Calculated properties

According to r2SCAN + harmonic transition-state theory, silicon dangling bond with two Si neighbors and one O neighbor, near the interface between Si(001) and HfSiO4 (0.6 Å into the Si from interface 2, the lower (001) face of Si against HfSiO4, total charge 0, reaction: Si• + HF → Si-F + H) (remark: one path at one site in one model; the released atom ends up bonded, not free; only H's modes are counted, with one too many at the saddle; no tunnelling; not checked against measurements) has a kinetic isotope effect on the forward rate, hydrogen over deuterium (at 125 °C) of 2.8, a kinetic isotope effect on the forward rate, hydrogen over deuterium (at 400 °C) of 1.7, a kinetic isotope effect on the reverse rate, hydrogen over deuterium (at 125 °C) of 1.2 and a kinetic isotope effect on the reverse rate, hydrogen over deuterium (at 400 °C) of 1.1.
According to HSE, MoZn7 (Fm-3m, cubic) (geometry optimized at the r²SCAN level) has a mean Fermi velocity of 7.79 ×10⁵ m/s.